First-principles data

| crystal | system | functional | remark | vertical optical emission energy, defect to valence band, charge -2 before capture [eV] | vertical optical transition energy for hole ionization at q = -1 [eV] |
|---|---|---|---|---|---|
| baddeleyite-type hafnium(IV) oxide | Pb_Hf, total magnetic moment 1 μB for q = -1 and 0 μB for q = -2 | HISS | one charge is never the lowest (negative U); the host also self-traps holes; such values missed their lab check | 2.55 | 4.87 |